Crystal & Case & Functional & Remark & Result \\
\hline
CH2CH2OH adsorbed on Ru(0001) precovered with 4.9 C2H5 per nm² & 1.02 nm² cell & r2SCAN+rVV10//rev-vdW-DF2 & the same calculation in rev-vdW-DF2 missed its lab check on clean surfaces; the layer has a lower arrangement that the search missed; the search may have missed a lower arrangement of the layer & formation energy relative to CH4(g), H2O(g) and H2(g) 1.72 eV; change in adsorption energy relative to the clean surface (positive = weaker binding) 0.55 eV \\
adsorbed CH2 on Ir(111) with preadsorbed Cl at 7.8 atoms/nm² & 1.03 nm² cell & RPBE//rev-vdW-DF2 & the same calculation in rev-vdW-DF2 missed its lab check on clean surfaces; the layer rearranges into a higher form than its reference, and a lower one may exist; the search may have missed a lower arrangement of the layer & formation energy (reference species: CH4(g), H2(g)) 2.04 eV \\
BHF_ads on rhodium (100) & - & r2SCAN+rVV10//rev-vdW-DF2 & the same calculation in rev-vdW-DF2 missed its lab check; some starts fell apart, so it may be short-lived & formation energy relative to BH3(g), HF(g) and H2(g) -2.60 eV \\